formula & space group & system & functional & remark & result \\
\hline
monoclinic HfO$_2$ & P2$_1$/c & In-Nb pair (In$_\text{Hf}$–Nb$_\text{Hf}$), in its lowest form at each charge & HSE & the supercell may bias an open shell's anisotropy; not checked against measurements & lowest principal value of the elastic dipole (positive if it expands the crystal) (charge +1, Fermi level at the valence band top) -4.8 eV; middle principal value of the elastic dipole (positive if it expands the crystal) (charge +1, Fermi level at the valence band top) 1.8 eV; highest principal value of the elastic dipole (positive if it expands the crystal) (charge +1, Fermi level at the valence band top) 2.7 eV \\
α-cristobalite SiO2(101) with 4.9 single silanols per nm² & - & reaction O-InEt2* + H2O → O-InEt(OH)* + C2H6 (co-reactant's ligand exchange; following O-H* + InEt3 → O-InEt2* + C2H6; the grafted In is bonded to one O and one OH of the surface), 1.63 nm² cell & HSE06-D3(BJ)//r2SCAN+rVV10 with a CCSD(T) cluster correction & not checked against measurements; includes a rearrangement of the surface & adsorption energy before reaction (negative if bound) -0.74 eV \\